compound, symmetry, theory, theoretical band gap [eV]
Ca₃Bi₂Se₆, "R3̄m, rhombohedral", HSE, 1.51
MgAlH₅, "C222₁, orthorhombic", HSE, 4.38
Mg₈In₇WF₄₀, "C2, monoclinic", r²SCAN, 0.70
In₇GaAl₂₄P₃₂, "P4̄3m, cubic", r2SCANh, 2.50
LiAg₇Hf₄(PO₄)₈, "P1, triclinic", r2SCANh, 3.77
ScMoO₄, "P1̄, triclinic", HSE, 1.91
double perovskite Ca₂LuNbO₆, -, HSE, 5.01
LuMoO4, P-1, HSE, 1.98
Mg₃MoO₆, "R3, rhombohedral", vdW-DF-cx, 2.48
BaWTeO5F2, P21/c, DD-r2SCANH with spin-orbit coupling, 5.48
YSbSe₃, "P2₁/m, monoclinic", r2SCAN+rVV10, 1.05
Mg₅ZnN₄, "Pmmn, orthorhombic", G0W0 with spin-orbit coupling, 2.40
NaMgN, "P4/nmm, tetragonal", r²SCAN, 1.39
InAsTe₃, "R3m, rhombohedral", HSE, 0.41
MgZn₄Te₅, "I4̄, tetragonal", HSE, 2.50
Mg₃ZnTe₄, "P4̄3m, cubic", HSE, 2.77